Formula & Space group & System & Theory & Remark & Result \\
\hline
clean NiAl(110) surface & - & ordered monolayer of the thiol C7H8S (R-SH → RS* + ½ H2, R = benzyl) & rev-vdW-DF2 & not checked against measurements; a small difference, which magnifies errors & reaction energy per added molecule (on going from 3.46 to 4.33 per nm², negative if favourable) -1.6 eV \\
WSi$_{2}$ & I4/mmm, No. 139 & interstitial Cl ($\mathrm{Cl_{i}}$), at 1 bar Cl$_{2}$, assuming no compound formation & r2SCAN+rVV10 on rescaled r2SCAN geometries & not checked against measurements & log10 of the solubility in Cl atoms per host atom (100 °C) -123.8; log10 of the solubility in Cl atoms per host atom (400 °C) -70.8; log10 of the solubility in Cl atoms per host atom (800 °C) -46.2 \\
gas-phase abstraction Rh(EtCp)(cod) + OH → Rh(cyclo[C(CH2CH2)CHCHCHCH])(cod) + H2O & - & cod: 1,5-cyclooctadiene & r2SCAN-D4//ωB97X-D3(BJ) & the same calculation in ωB97M-V missed its lab check on activation energies & activation enthalpy at 298 K (from separated reactants, doublet path) -25.9 kJ/mol \\
bilayer of α-In2Se3-type Ga2Te3 (fourfold side down) in AbBcA CbBaC stacking & - & site order: bottom to top, uppercase = anion & optB86b-vdW & not checked against measurements; rough, as the gap is nearly or fully closed; a layer's own planes slip at some shifts, so it may keep its form only by symmetry & valence band maximum relative to the vacuum above -5.232 eV; conduction band minimum relative to the vacuum above -5.274 eV \\
reaction Al(C2H5)2(MeCp)* → Al(C2H5)2* + (MeCp)* on Al-terminated D023-ZrAl3(110) & - & - & harmonic transition-state theory on optB88-vdW//rev-vdW-DF2 & the same calculation in rev-vdW-DF2 missed its lab check on barriers; a reactant or product has no intact minimum & log10 of the forward rate constant in s⁻¹ (200 °C) 10.1; log10 of the forward rate constant in s⁻¹ (300 °C) 10.5; log10 of the forward rate constant in s⁻¹ (400 °C) 10.8; log10 of the reaction probability per collision from the gas (300 °C) 0.0 \\
Ge dangling bond (backed by three O) with added O near the interface of GeO2 on Ge(001) & - & at a depth of 3.6 Å in amorphous GeO$_{2}$ from interface 2 & hybrid DFT (HSE06) & one site in one model; the site was built around H, so may be tight; a lower structure may be missing; the passivant also bonds to other atoms; its rebonding leaves an atom further out short of a bond; not checked against measurements & binding energy (positive if bound) relative to a free O atom (charge -1 before and after) 5.32 eV; binding energy (positive if bound) relative to a free O atom (Fermi level at the CBM of Ge) 5.32 eV \\
amorphous mixed oxide of indium, gallium and zinc in the atomic proportions 5:1:6 & - & O atom (bonded to 1 In and 3 Zn; 2.68 Å from the defect) at interstitial H (charge +1; as a hydroxyl; nearest metals In at 2.6 Å, In at 2.6 Å, Zn at 2.7 Å, Zn at 2.7 Å and In at 3.0 Å) & LAK on r2SCAN geometries & such values missed their lab check; a learned potential made the glass & quadrupole coupling C_Q of ¹⁷O -2.12 MHz \\
Zn_Ti in TiSi$_{2}$(131) (C54 phase, Si/Ti termination, site depth 2.8 Å) & - & axes chosen so that a < b < c & RPBE on rescaled rev-vdW-DF2 geometries & the same calculation in rev-vdW-DF2 missed its lab check on pure metals & substitution energy (Zn taken from solid Zn, Ti returned to solid Ti) 3.21 eV; segregation energy (from the like site 4.6 Å deep, negative if this site is favored) 0.20 eV \\
Mo$_{3}$Si & Pm-3n, No. 223 & interstitial Ir diffusion & DFT (r2SCAN) & not checked against measurements & migration barrier (in all three dimensions) 1.49 eV; solution energy at the highest saddle (against bulk Ir) 7.27 eV \\
tetragonal polymorph of ZrO$_{2}$ (P42/nmc) with 6.25% of its cation sites taken by Mg and 6.25% by Mo & - & no applied stress, one SQS realization with cell contents Zr$_{28}$Mg$_{2}$Mo$_{2}$O$_{64}$ & DFT-PBEsol & the same calculation in r2SCAN+rVV10 missed its lab check; the tetragonal cell is distorted, and is tetragonal only on average; the cell is held, and may deform if free & mean static permittivity (at fixed strain) 42.1; lowest principal static permittivity (at fixed strain) 23.5; middle principal static permittivity (at fixed strain) 43.7; highest principal static permittivity (at fixed strain) 59.2 \\
diamond cubic Si & Fd-3m & Au on Si's site next to S on Si's site, charge 0, spin 1/2, about Cs symmetry, nucleus: Si with 3 Si at 2.32 to 2.36 Å and 1 Au at 2.38 Å, 2.38 Å from the atom with the most spin, mean of 2 alike & hybrid DFT (HSE06) & - & net spin on the atom (in its Voronoi cell) 0.187 electrons; net s spin on the atom (in its PAW sphere) 0.013 electrons; net p spin on the atom (in its PAW sphere) 0.068 electrons; net d spin on the atom (in its PAW sphere) 0.001 electrons \\
SiH$_{2}$I$_{2}$ adsorbate on tetragonal MoSi$_{2}$(112) (Si termination) precovered with C$_{6}$H$_{6}$ at 1.8 nm⁻² & - & supercell area of 1.65 nm² & rev-vdW-DF2 & this method missed its lab check on clean surfaces & adsorption energy (negative if bound) -0.70 eV \\
SiCl$_{4}$* → SiCl$_{3}$* + Cl* step on Co/Si-terminated CoSi(100) carrying 3.2 preadsorbed N,N'-dimethylacetamidinate (Me-amd) ligands per nm² & - & 1.56 nm² cell, Me-amd: N,N'-dimethylacetamidinate & harmonic transition-state theory on r2SCAN+rVV10//rev-vdW-DF2 & the same calculation in rev-vdW-DF2 missed its lab check on clean surfaces' barriers; the layer has a lower arrangement that the search missed; the barrier may be too low, as DFT didn't follow the whole path; a lower path may have been missed; the slab's lower magnetic state isn't used; may be too fast, as any rise to the separated fragments isn't counted & log10 of the forward rate constant in s⁻¹ (200 °C) 7.2; log10 of the forward rate constant in s⁻¹ (300 °C) 8.2; log10 of the forward rate constant in s⁻¹ (400 °C) 8.9 \\
ZrO$_{2}$:N,F in the polar Pca21 orthorhombic phase, 1.56% N and 1.56% F anion-site substitution & - & Pbcm-mediated uniform switching, O displaced through the metal planes, Zr$_{32}$O$_{62}$NF supercell, no external stress & r2SCAN+rVV10 & this method missed its lab check; real films switch at far lower fields & intrinsic coercive field from the path's steepest slope (forward) 13.9 MV/cm; intrinsic coercive field from the path's steepest slope (backward) 13.7 MV/cm \\
SiO$_{2}$(0001) (α-quartz) slab with a bare, siloxane-closed surface and 4.9 HF per nm² added & - & recoil ejection of SiF2 from the surface, simulated at 0 K in a 1.44 nm² cell, one trajectory: SiF$_{2}$ (2 Si-O bonds to the surface, Si 1.34 Å below the highest atom) kicked as a whole along the outward normal with 17.77 eV, the departing fragment being the kicked atoms plus any ligands held on them, less any that have broken away & r2SCAN molecular dynamics & may be off, as the trajectory didn't conserve energy well & magnetic moment within the departing fragment's atomic spheres (at 7.51 fs) 0.00 μB; magnetic moment within the departing fragment's atomic spheres (at 16.42 fs) 0.00 μB; magnetic moment within the departing fragment's atomic spheres (at 25.98 fs) 0.00 μB; magnetic moment within the departing fragment's atomic spheres (at 42.45 fs) 0.00 μB; magnetic moment within the departing fragment's atomic spheres (at 78.45 fs) 0.00 μB; magnetic moment within the departing fragment's atomic spheres (at 153.45 fs) 0.00 μB \\
bare Au(111) & - & ordered monolayer of the phosphonic acid C10H6F17O3P (R-PO(OH)2 → RPO3* + H2, R = 1H,1H,2H,2H-perfluorodecyl), 2.29 molecules per nm², 1 per cell & optB88-vdW on rev-vdW-DF2 geometries & this kind of calculation missed its lab check; such changes were mostly too negative; noisy by about 0.05 eV; without the herringbone reconstruction & change in work function on coating 1.67 eV \\